PSG with a 1:8 P:Si atomic ratio (modeled as Si$_{32}$P$_4$O$_{74}$), reaction P=O + H2O → P(OH)-OH of one molecule with one P=O bond, at one 1.45 Å bond picked for a low transition state, with the attacked P bonded to 4 O, and the double bond's O to 1 P, with the molecule beside it, before it reacts
functional: r2SCAN+rVV10
remark: the glass is a bond-switching model
QTAIM charge of the attacked P center: 3.78 e
Bader net atomic charge q(O) of the double-bond oxygen: -1.47 e
Bader charge of the oxygen from the molecule: -1.28 e
Bader charge q(H) of the transferred atom: 0.65 e